DFT results

- Cu3Sn2Sb2 [P-3m1]: DFT (r2SCAN) formation energy 0.06 eV/atom